compound; symmetry; case; lab value; theory; calculated widest gap in the density of states around EF [eV]; calculated HOMO-LUMO gap [eV]
C40 CrSi2; -; -; band gap 0.35 eV (C40, single crystal); HSE06 hybrid DFT; 1.354; 1.354
In5P3Sb2; No. 5; neutral P on the Sb site, 40 atoms per supercell; -; HSE06 hybrid DFT; 0.799; 0.799
Rb2HgSnTe4; I-42m; Cs substituting for Rb, 1 in 8; -; PBE0; 2.136; 2.136
BeAg2GeO4; No. 82; -; -; HSE06 hybrid DFT; 2.193; 2.193